Computed values

r²SCAN predicts that trigonal LiUOsO<sub>6</sub> (P312) has a largest atomic moment of 1.22 μB, a magnetisation of 0.00 T and a lead of parallel spins over the best other order of -17 meV per magnetic atom. r²SCAN gives rhombohedral HgMnO<sub>3</sub> a largest atomic moment of 2.49 μB, a magnetisation of 0.00 T and a lead of parallel spins over the best other order of -16 meV per magnetic atom.